First-principles data

With HSE06 hybrid DFT, we obtain for Ca5Mg4O24V6 [C2, #5] an energy of formation of -2.8 eV/atom.